Calculated properties

[r2SCAN] BaAu₅ (space group R32, No. 155): Vzz(Ba) = -5.07 ×10²¹ V/m², Ba quadrupolar asymmetry parameter ηQ = 0.00, Ba NQCC (absolute value) = 28.9 MHz, max. NQR freq. (Ba) = 14.5 MHz
[r2SCAN+rVV10] IrVTe₄ (space group Cm, No. 8): Vzz(V) = 2.03 ×10²¹ V/m², V quadrupolar asymmetry parameter ηQ = 0.61, V NQCC (absolute value) = 2.55 MHz, max. NQR freq. (V) = 0.525 MHz
[r2SCAN+U] MnFeTi2O6 (space group P1): Vzz(Mn) = -1.50 ×10²¹ V/m², Mn quadrupolar asymmetry parameter ηQ = 0.98, Mn NQCC (absolute value) = 11.9 MHz, max. NQR freq. (Mn) = 3.17 MHz, Vzz(Fe) = 17.2 ×10²¹ V/m², Fe quadrupolar asymmetry parameter ηQ = 0.01
[r2SCAN] LaAl₆ (space group P4/nbm, No. 125): Vzz(La) = 2.02 ×10²¹ V/m², La quadrupolar asymmetry parameter ηQ = 0.00, La NQCC (absolute value) = 10.0 MHz, max. NQR freq. (La) = 2.15 MHz
[r2SCAN+U] Mn₂VF₈ (space group I4̄2m, No. 121): Vzz(Mn) = -1.11 ×10²¹ V/m², Mn quadrupolar asymmetry parameter ηQ = 0.93, Mn NQCC (absolute value) = 8.87 MHz, max. NQR freq. (Mn) = 2.37 MHz, Vzz(V) = 16.5 ×10²¹ V/m², V quadrupolar asymmetry parameter ηQ = 0.00
[r2SCAN+rVV10] K₂PbZrS₄ (space group P2/m, No. 10): Vzz(Pb) = 6.93 ×10²¹ V/m², Pb quadrupolar asymmetry parameter ηQ = 0.45, Vzz(Zr) = -8.04 ×10²¹ V/m², Zr quadrupolar asymmetry parameter ηQ = 0.36, Zr NQCC (absolute value) = 34.2 MHz, max. NQR freq. (Zr) = 10.0 MHz
[r2SCAN] Ba₃YIn₂O₆ (space group P3̄m1, No. 164): Vzz(Y) = -3.15 ×10²¹ V/m², Y quadrupolar asymmetry parameter ηQ = 0.00, Vzz(In) = -9.33 ×10²¹ V/m², In quadrupolar asymmetry parameter ηQ = 0.00, In NQCC (absolute value) = 174 MHz, max. NQR freq. (In) = 29.0 MHz
[r2SCAN+U] SrCuF4 (space group Cmc21): Vzz(Sr) = 7.38 ×10²¹ V/m², Sr quadrupolar asymmetry parameter ηQ = 0.24, Sr NQCC (absolute value) = 54.4 MHz, max. NQR freq. (Sr) = 9.03 MHz, Vzz(Cu) = -23.3 ×10²¹ V/m², Cu quadrupolar asymmetry parameter ηQ = 0.91
[r2SCAN+U] ErCoO3 (space group Pnma): Vzz(Co) = -1.74 ×10²¹ V/m², Co quadrupolar asymmetry parameter ηQ = 0.96, Co NQCC (absolute value) = 17.6 MHz, max. NQR freq. (Co) = 3.40 MHz
[r2SCAN+rVV10] Pb5S2I6 (space group C2/m): Vzz(S) = 2.12 ×10²¹ V/m², S quadrupolar asymmetry parameter ηQ = 0.88, S NQCC (absolute value) = 3.56 MHz, max. NQR freq. (S) = 2.00 MHz
[r2SCAN+rVV10] C18H4F10N2O (space group P1): Vzz(O) = 13.7 ×10²¹ V/m², O quadrupolar asymmetry parameter ηQ = 0.17, O NQCC (absolute value) = 8.46 MHz, max. NQR freq. (O) = 2.52 MHz
[r2SCAN+U] Ba2GdNpO6 (space group Fm-3m): Vzz(Ba) = 0.31 ×10²¹ V/m², Ba quadrupolar asymmetry parameter ηQ = 0.00, Ba NQCC (absolute value) = 1.79 MHz, max. NQR freq. (Ba) = 0.893 MHz, Vzz(Gd) = 2.11 ×10²¹ V/m², Gd quadrupolar asymmetry parameter ηQ = 0.00